r2SCAN, with faces that a learned potential relaxed and DFT didn't run on Sc3Sb5O12 [No. 217] finished: formation energy of a 5 nm nanoparticle from MLIP-relaxed slabs (no DFT relaxation) = -2.204 eV/atom
r2SCAN meta-GGA run on lanthanum thorium tantalum nitride La2ThTa2N6 [No. 139] finished: formation enthalpy = -1.67 eV/atom
r2SCAN+rVV10 run on La4Si2PO8Cl [No. 62] finished: calculated VBM–CBM gap = 2.39 eV
r2SCAN meta-GGA run on ReMoMnSr2TlO12 [No. 15] finished: area-weighted mean surface energy from the Wulff construction = 0.22 J m⁻², fraction of the Wulff shape covered by the predominant {hkl} family = 63 %, flatness of the crystal's equilibrium form = 3.42, elongation of the Wulff shape = 1.19, energy of formation for a particle 5 nanometres in size = -2.138 eV/atom
r2SCAN meta-GGA run on TiGeTe [No. 129] finished: modulus of rigidity (G) = 32 GPa, E-modulus = 75 GPa
r2SCAN meta-GGA run on tantalum cobalt boride TaCoB [No. 62] finished: bulk modulus K = 292 GPa
r2SCAN meta-GGA run on orthorhombic copper cadmium germanium sulfide(110) slab finished: specific surface energy = 0.33 J m⁻²
r2SCAN+rVV10 run on Pt3Cu6Ge [Cmmm] finished: mean atomic volume = 12.9 A^3/atom